Calculated properties

Formula & Case & Functional & Result \\
\hline
bare wurtzite ZnO(10-10) & recoil ejection of O from the surface, kick along the outward normal to the O atom, which has 4 O-Zn bonds to the surface and lies 0.99 Å below the highest atom, 1.34 nm² cell at 0 K, one trajectory after a recoil of 8.016 eV & r²SCAN molecular dynamics & rise of the O (at 5.56 fs) 0.54 Å; rise of the O (at 11.4 fs) 1.08 Å; rise of the O (at 16.59 fs) 1.52 Å; rise of the O (at 23.8 fs) 2.05 Å; rise of the O (at 33.14 fs) 2.58 Å; rise of the O (at 42.72 fs) 3.02 Å \\
surface obtained by adding 2.2 O atoms per nm² to bare Ru(10$\bar{1}$0) & recoil ejection of O from the surface, 6.315 eV O recoil perpendicular to and away from the surface, outermost site, 3 O–Ru surface bonds, cell area 0.92 nm², 0 K, one run & r²SCAN molecular dynamics & rise of the O (at 6.38 fs) 0.53 Å; rise of the O (at 14.24 fs) 1.06 Å; rise of the O (at 24.53 fs) 1.57 Å; rise of the O (at 37.46 fs) 2.06 Å; rise of the O (at 55.93 fs) 2.57 Å; rise of the O (at 76.79 fs) 3.02 Å \\